DFT results

Compound, Symmetry, Case, Functional, Remark, Result
one C atom on free-standing pristine monolayer 1H-WS2, -, -, RPBE-D3(0) on r²SCAN+rVV10 geometries, "r2SCAN+rVV10 missed the one such barrier measured; a trap on the path costs more to leave; the top is a crossing of two spin states, not a saddle; partly strain, at r2SCAN+rVV10's lattice constant", penetration barrier through the sheet from the landing site 0.90 eV
SnF4(001) slab, -, "reaction Sn(OCH3)4* → Sn vacancy + Sn(OCH3)4(g) at a top Sn atom (originally bonded to 6 F), A = 1.65 nm² per surface cell", HSE06-D3(BJ)//r²SCAN+rVV10, not checked against measurements; a state may be metastable, energy cost of releasing the etch product from the surface into the gas phase 4.08 eV
α-cristobalite SiO2(101) with 4.9 single silanols per nm², -, "reaction O-SiMe3* + Zr(NMe2)4 → O-Zr(NMe2)3* + SiMe3(NMe2) (inhibitor's displacement; following O-H* + SiMe3(NMe2) → O-SiMe3* + HNMe2; the grafted Si is bonded to one O of the surface), 1.63 nm² cell", r²SCAN+rVV10, not checked against measurements, "energy of adsorption before reaction, with negative values for bound states -1.03 eV; reaction energy ΔE, separated reactants → separated products, at the most favorable site found -0.89 eV"
amorphous oxide of In and Zn in the atomic ratio 1:2, -, "In atom (bonded to 5 O; 3.28 Å from the defect) at an O vacancy holding two H (charge 0; as two H on metals; the missing O was bonded to 2 In and 2 Zn; nearest metals In at 2.1 Å, Zn at 2.2 Å, Zn at 2.4 Å, In at 2.8 Å and Zn at 3.0 Å)", LAK on r²SCAN geometries, "such values missed their lab check, which had only other elements; a learned potential made the glass; includes a lasting rearrangement of the glass", ¹¹⁵In quadrupolar coupling constant C_Q 290 MHz
SiH2I2_ad on the NiSi(111) facet terminated by both Ni and Si and already bearing CO at a surface density of 8.6 nm⁻², -, lateral cell area: 1.16 nm², rev-vdW-DF2, the surface itself rearranges; it may split as it lands, q_Bader(ads) 0.08 e; ΔΦ (after minus before adsorption) -0.32 eV; highest-frequency harmonic mode of the adsorbate 2202 1/cm
one H2O molecule on free-standing graphene with a four-atom hole (one C and its three neighbours), -, -, RPBE-D3(0) on r²SCAN+rVV10 geometries, "r2SCAN+rVV10 missed its lab check on the few such cases measured; assumes that the spin changes freely; partly strain, at r2SCAN+rVV10's lattice constant", translocation barrier measured from the physisorption minimum 3.67 eV
"AlN in the flat-layer P6_3/mmc-type hexagonal structure (planarity imposed), with Mg on 37.5% and W on 12.5% of cation sites", -, "zero external stress, random alloy modelled by one Al24Mg18W6N48 SQS", r2SCAN, "not checked against measurements; a structure wasn't relaxed in its final electronic state; a structure has almost no gap, so the k-mesh may be too coarse; sensitive to the k-mesh or electronic state", E − Ewz 26.7 meV per formula unit
"2×2 Si(111) (adatoms plus rest atoms), clean", -, "etch step COF2(g) → COF (on 1 Si) + F (on 1 Si) (COF2 breaking its C-F bond), A = 1.54 nm² per surface cell", r²SCAN+rVV10, not checked against measurements, energy of adsorption before the reaction step (negative if bound) -0.27 eV; reaction energy relative to the separated reactants -3.38 eV
"vacancy-compensated Y-doped Pca2₁ Hf0.75Zr0.25O2, Y on 12.5% of cation sites and vacancies on 3.12% of O sites", -, "no applied stress, one quasirandom Hf21Zr7Y4O62 supercell, lowest-energy route found for polarity inversion of 32 f.u., path unconstrained", r²SCAN+rVV10, -, transition-state cell volume normalized per cation site 33.95 Å3; calculated band gap (at the transition state) 4.4 eV
a-Ta2O5 functionalized with OH at 4.7 groups/nm², -, "Al atom (in C4H10AlO; bonded to O and C, and to 2 O of the surface) of the adsorbed product of the step O-H* + AlMe2(OiPr) → O-AlMe(OiPr)* + CH4, coverage 0.79 × 10¹⁴ cm⁻²", HSE06 ΔSCF on r²SCAN+rVV10 geometries, "its lab check passed, but had no case like this; one small patch, and a learned potential made the glass; the surface is metastable, as it has a lower form; its calibration, in a metal, may not carry over; the product may have lower forms", "Al 2p3/2 core-level binding energy (CLBE, from the surface's pre-adsorption vacuum level, aligned to one measured peak) 78.20 eV"
N_O near the a-HfO2/a-SiO2 interface, -, "0.7 Å deep in the a-HfO2 layer measured from interface 1, bonded to 1 Hf and 1 Si", r2SCAN, one site in one model; the glass itself may hold the carrier; the same calculation in HSE06 missed its lab check, "E(+1/-1) − EV, with EV of amorphous HfO2 0.77 eV"
monoclinic ZrO2, P21/c, "Ca on Zr's site next to Hf on Zr's site, charge -2", r2SCAN, -, q_Bader(O) averaged over 2 atoms 3.0 Å from the defect center -1.36 e; net atomic charge from Bader analysis for one Zr atom 3.1 Å from the center of the defect 2.63 e; net atomic charge from Bader analysis for one O atom 3.4 Å from the center of the defect -1.28 e; net atomic charge from Bader analysis for one O atom 3.9 Å from the center of the defect -1.31 e; net atomic charge from Bader analysis for one O atom 4.0 Å from the center of the defect -1.36 e; Bader charge of one O atom 4.1 Å from the defect center (lower value of the 2 types at that distance) -1.36 e
amorphous In-Ga-Zn oxide (In:Ga:Zn = 2:1:2), -, "O atom (bonded to 2 In and 1 Ga at 1.84 to 2.15 Å), defect-free, quenched sample 5", r2SCAN, such values missed their lab check; a learned potential made the glass, C_Q (e²qQ/h) of ¹⁷O 5.93 MHz; EFG asymmetry parameter η 0.36
zinc-blende CdTe, F-43m, interstitial Si, r²SCAN+rVV10, -, Bader charge of the Si atom in charge state +2 0.46 e; Bader charge of the Si atom in charge state 0 0.22 e
wurtzite AlN, P63mc, "Be on Al's site next to Be on Al's site, charge -1, spin 1/2, about Cs symmetry, nucleus: Be with 4 N at 1.77 to 1.84 Å, part of the defect, 1.77 Å from the atom with the most spin", HSE06, -, smallest in absolute value of the three ⁹Be principal hyperfine couplings 2.20 MHz; ⁹Be hyperfine tensor principal value intermediate in absolute size 5.01 MHz; largest-magnitude principal ⁹Be hyperfine value 5.63 MHz
amorphous Hf2Si2O5N2, -, "reaction Hf-O + HCl → Hf-Cl + H-O of one molecule with one Hf-O bond, at one 1.96 Å bond picked for a low product, with the attacked Hf bonded to 6 O, and the leaving O to 2 Hf at an angle of 147° to the bond", r²SCAN+rVV10, this method missed its lab check on reaction energies; a learned potential made the glass; other bonds change too; the search is unsure in glasses with a metal; the molecule splits at another bond first; the attacked bond doesn't fully break, overall reaction energy from the free gas molecule and guest-free glass to the product (negative if downhill) -1.92 eV